Ca2SiB2O7 in C2/c by r²SCAN => ΔHf -3.05 eV atom⁻¹
KNaCu4Te4 in P63/mmc by r²SCAN => ΔHf -0.43 eV atom⁻¹
Si3H8O(OH)2 in P1 by r²SCAN+D4 => ΔHf -0.71 eV atom⁻¹
SbAs2Se3Cl3 in P31m by r²SCAN+rVV10 => ΔHf -0.52 eV atom⁻¹
AgInS2 in P3m1 by r²SCAN+rVV10 => ΔHf -0.55 eV atom⁻¹
double perovskite Ba2YBiO6 in Fm-3m by r²SCANh => ΔHf -2.66 eV atom⁻¹
KTlI2 in R-3m by HSE => ΔHf -1.19 eV atom⁻¹
La2Mn2GaGe3 in I-4m2 by r²SCAN => ΔHf -0.71 eV atom⁻¹
zircon GdVO4 by GGA-PBE => ΔHf -3.02 eV atom⁻¹
GaVO4 in Pnc2, spin-paired calculation by r²SCAN => ΔHf -2.29 eV atom⁻¹
TaFeAs in Pnma by GGA-PBE => ΔHf -0.39 eV atom⁻¹
Pd5CdAs in P4/mmm by r²SCAN => ΔHf -0.41 eV atom⁻¹
MnF3 in C2/c by HSE => ΔHf -2.73 eV atom⁻¹ [lab value: formation enthalpy = -1071.1 kJ/mol (298 K)]
MgMn2Cl6 in Pnnm by r²SCAN+U => ΔHf -1.79 eV atom⁻¹
Ag3BS3 in R3 by r²SCANh => ΔHf -0.25 eV atom⁻¹
Sr4Cu3IrO12 in Im-3m by r²SCAN => ΔHf -1.65 eV atom⁻¹